Within r2SCAN with spin–orbit coupling, C15H13N3O2S in P-1 is found to have a SOC-induced valence-band spin splitting of 0.00 meV, a spin-splitting coefficient α$_{VB}$ of 0.00 eV Å, a magnitude of the conduction-band spin splitting of 0.00 meV and a conduction band spin splitting parameter α$_{c}$ of 0.00 eV Å.